First-principles data

formula & space group & functional & result \\
\hline
InTeI & P21/c & r2SCAN+rVV10 & field gradient Vzz (In) -4.52 ×10²¹ V/m²; field gradient's asymmetry (In) 0.69; quadrupole coupling size (In) 84.4 MHz; highest NQR line (In) 13.5 MHz; field gradient Vzz (Te) -17.0 ×10²¹ V/m²; field gradient's asymmetry (Te) 0.58 \\
PaSc2Fe2 & Immm & r2SCAN meta-GGA & resistivity times mean free path along worst axis 65.6 ×10⁻¹⁶ Ω m² \\
Fe4GeO8 & C2/m & r2SCAN+U & elastic constant (C11) 205 GPa; elastic constant (C12) 121 GPa; elastic constant (C13) 119 GPa; elastic constant (C22) 317 GPa; elastic constant (C23) 128 GPa; elastic constant (C33) 277 GPa \\
Ge4SbTe5 & Immm & r2SCAN+rVV10 & unscreened plasma energy of free electrons 4.37 eV; least unscreened plasma energy over polarisations 4.27 eV; lowest plasmon 5.73 eV; plasmonic quality −ε1/ε2 at 633 nm 1.0; sunlight absorbed by an opaque piece 21 %; daylight through a 10 nm film 10 % \\